Q: What does MACE-MPA-0 (machine-learned potential) give for KO₆Ti₂Y (space group P4/mmm)?
A: The c44 is 89.02 GPa, the Voigt-Reuss-Hill Poisson ratio ν_VRH is 0.273, the isotropic aggregate V_P is 8.351 km s⁻¹, the transverse elastic wave velocity in the polycrystal is 4.670 km s⁻¹ and the Θ_D (elastic) is 679.0 K.

Q: What does DFT-r2SCAN give for NaYAsBr (space group R3m) (at 4 GPa)?
A: The calculated minimum vertical band gap is 2.372 eV.

Task: estimate the DFT-r2SCAN result for O₅TiW (space group Pmm2) (+1.6% uniaxial strain along [010]).
Answer: volume 13.3 Å3/atom

Task: estimate the HSE06@PBE result for Ga₂InLuO₆ (space group R3) (+1.6% biaxial strain in the (0001) plane).
Answer: calculated energy band gap 4.07 eV

Task: estimate the DFT-PBEsol result for NiPtRu₂ (space group P3m1).
Answer: mean density of states in a window of roughly ±0.2 eV centred on E_F 1.321 states/eV per atom

Q: What does DFT-PBEsol give for zincblende tungsten carbide?
A: The bulk modulus is 280 GPa.
As measured, WC (α-WC, P-6m2) has a bulk modulus of 443 GPa.

Task: estimate the PBEsol+D3(BJ) result for CdS₃SeZn₃ (space group R3m).
Answer: directionally averaged hole effective mass (harmonic mean) 0.318 m_0

Task: estimate the DFT-PBEsol result for NbO₁₀Ta₃ (space group Amm2) (+1.5% uniaxial strain along [100]).
Answer: lattice constant a 7.250 Å, lattice parameter b 7.157 Å, cell length c 9.410 Å, mass density 5.412 g/cm³, ⟨d_NN⟩ 1.869 Å and smallest first-neighbour distance of niobium 1.854 Å

Q: What does RPBE give for InN₆Sc₂Y₃ (space group Cm)?
A: The effective mass of electrons is 0.34 m_0.

Q: What does DFT-r2SCAN give for As₂NbP₂W (space group Cm) (+3% uniaxial strain along [001], other dimensions held)?
A: The mean density of states in a window of roughly ±0.2 eV centred on E_F is 0.457 states/eV per atom, the strain energy per atom is 12.13 meV per atom and the applied uniaxial stress (σ > 0 for tension) is 7.685 GPa.

Q: What does DFT-PBE give for Pb₂SSe (space group R3̄m) (-0.75% biaxial strain in the (0001) plane)?
A: The volume is 28.3 Å3/atom.

Task: estimate the MACE-MPA-0 (machine-learned potential) result for Ge2Sb2Se2Te3 (space group Cm) (-2.4% biaxial strain in the (001) plane).
Answer: strain energy per atom 7.227 meV per atom and direction-averaged in-plane stress σ_ip (positive for tension) -1.653 GPa